Computed values

- Zr3N4 (R-3m, rhombohedral), ε_biax = +1.6% in the (0001) plane, all other strains zero: r2SCAN average nearest-neighbor distance ⟨dNN⟩ 2.177 Å, smallest first-neighbour distance of zirconium 2.077 Å, largest Zr–ligand distance in the first coordination shell 2.312 Å
- ScPbIO6 (P312, trigonal): WC lowest optical phonon frequency at Γ (imaginary shown as negative) 65.87 cm⁻¹
- ZrCl4 (I-42m), at 4 GPa: r²SCAN+D3(BJ) calculated minimum vertical band gap 4.401 eV
- Ta2O5 (Pbam, orthorhombic): SevenNet-0+D3(BJ) (machine-learned potential) (remark: doubtful: it relaxed to a cell whose proportions differ from the given one's by over 8%) energy relative to the Cmmm phase 102.5 meV atom⁻¹
- CsHS (P2_1/m, monoclinic), fixed CsHSe cell: r2SCAN ε(0) 7.8
- TiPt4Al (Cmmm, orthorhombic), biaxially strained by +2% in the (001) plane: PBEsol (remark: without LO-TO splitting) highest phonon wavenumber at q = 0 (without LO–TO splitting) 363 cm⁻¹
- BaPtZn (Cmcm, orthorhombic): r2SCAN electronic density of states near the Fermi level (within about 0.4 eV) 0.436 states/eV per atom
- V5Pt (Cmmm): HSE12s calculated bandgap energy 0.00 eV